Calculated properties

Calculations on orthorhombic PdSi with PBEsol yield a longest Pd bond length in the first coordination shell of 2.881 Å.